With r2SCAN meta-GGA, we obtain for Sc$_3$Ni$_2$Zn$_3$ intermetallic (#189) a PDOS(E$_F$) of scandium 3d orbitals per eV per atom of Sc of 0.91, a PDOS(E$_F$) of nickel 3d orbitals per eV per atom of Ni of 0.31 and a PDOS(E$_F$) of zinc 3d orbitals per eV per atom of Zn of 0.009. With r2SCAN+rVV10, we obtain for AuHg3Br (R-3m) a PDOS(E$_F$) of gold 5d orbitals per eV per atom of Au of 0.051, a PDOS(E$_F$) of mercury 5d orbitals per eV per atom of Hg of 0.004 and a PDOS(E$_F$) of bromine 4p orbitals per eV per atom of Br of 0.073. With r2SCAN+rVV10, we obtain for the lanthanum silver telluride La$_6$AgTe$_8$ (#148) a PDOS(E$_F$) of silver 4d orbitals per eV per atom of Ag of 0.010, a PDOS(E$_F$) of lanthanum 5d orbitals per eV per atom of La of 0.85, a PDOS(E$_F$) of lanthanum 4f orbitals per eV per atom of La of 0.11, a PDOS(E$_F$) of tellurium 5s orbitals per eV per atom of Te of 0.006 and a PDOS(E$_F$) of tellurium 5p orbitals per eV per atom of Te of 0.048. Calculations on Ni$_4$Pt$_5$Zn intermetallic (#123) with r2SCAN meta-GGA yield a PDOS(E$_F$) of nickel 3d orbitals per eV per atom of Ni of 1.19, a PDOS(E$_F$) of platinum 5d orbitals per eV per atom of Pt of 0.47 and a PDOS(E$_F$) of zinc 3d orbitals per eV per atom of Zn of 0.011. With r2SCAN meta-GGA, we obtain for ScAu$_2$Zn intermetallic (#123) a PDOS(E$_F$) of scandium 3d orbitals per eV per atom of Sc of 0.72, a PDOS(E$_F$) of gold 5d orbitals per eV per atom of Au of 0.063 and a PDOS(E$_F$) of zinc 3d orbitals per eV per atom of Zn of 0.005. Calculations on Ti5Te4 (I4/m) with r2SCAN meta-GGA yield a PDOS(E$_F$) of titanium 3d orbitals per eV per atom of Ti of 0.78, a PDOS(E$_F$) of tellurium 5s orbitals per eV per atom of Te of 0.005 and a PDOS(E$_F$) of tellurium 5p orbitals per eV per atom of Te of 0.12. With r2SCAN meta-GGA, we obtain for Ti$_2$FeNi intermetallic (#123) a PDOS(E$_F$) of titanium 3d orbitals per eV per atom of Ti of 0.94, a PDOS(E$_F$) of iron 3d orbitals per eV per atom of Fe of 0.45 and a PDOS(E$_F$) of nickel 3d orbitals per eV per atom of Ni of 0.73. With r2SCAN meta-GGA, we obtain for Ba$_8$SrAg$_2$ intermetallic (#12) a PDOS(E$_F$) of barium 5d orbitals per eV per atom of Ba of 0.96, a PDOS(E$_F$) of strontium 4d orbitals per eV per atom of Sr of 1.10 and a PDOS(E$_F$) of silver 4d orbitals per eV per atom of Ag of 0.024. With r2SCAN meta-GGA, we obtain for NbPt$_6$Zn intermetallic (#123) a PDOS(E$_F$) of niobium 4d orbitals per eV per atom of Nb of 0.34, a PDOS(E$_F$) of platinum 5d orbitals per eV per atom of Pt of 0.54 and a PDOS(E$_F$) of zinc 3d orbitals per eV per atom of Zn of 0.004. Calculations on Y$_4$Al$_3$ intermetallic (#191) with r2SCAN meta-GGA yield a PDOS(E$_F$) of yttrium 4d orbitals per eV per atom of Y of 0.84 and a PDOS(E$_F$) of aluminum 3p orbitals per eV per atom of Al of 0.35. With r2SCAN meta-GGA, we obtain for SrIn intermetallic (#43) a PDOS(E$_F$) of strontium 4d orbitals per eV per atom of Sr of 0.15, a PDOS(E$_F$) of indium 5s orbitals per eV per atom of In of 0.016 and a PDOS(E$_F$) of indium 5p orbitals per eV per atom of In of 0.13. With r2SCAN meta-GGA, we obtain for SrMgGaSn$_2$ intermetallic (#119) a PDOS(E$_F$) of strontium 4d orbitals per eV per atom of Sr of 0.24, a PDOS(E$_F$) of gallium 4s orbitals per eV per atom of Ga of 0.11, a PDOS(E$_F$) of gallium 4p orbitals per eV per atom of Ga of 0.21, a PDOS(E$_F$) of tin 5s orbitals per eV per atom of Sn of 0.053 and a PDOS(E$_F$) of tin 5p orbitals per eV per atom of Sn of 0.44.